Calculated properties

Task: estimate the PBEsol0 result for S substituting for Cl (site 4 of 4) in KMo2O2Cl7 in C2/c (1 in 14).
Answer: computed largest energy gap near the Fermi level 3.141 eV, computed HOMO-LUMO energy gap ΔEHL 3.141 eV, total spin magnetic moment of the cell 3 μB and highest spin magnetic moment among all atomic sites 0.455 μB

Q: What does hybrid DFT (HSE06) give for V substituting for Mo in CsScMo2O8 in P-3m1 (1 in 6) (remark: doubtful: the cell's symmetry or starting geometry may have kept it from a lower structure)?
A: The computed largest energy gap near the Fermi level is 3.662 eV and the computed HOMO-LUMO energy gap ΔEHL is 1.341 eV.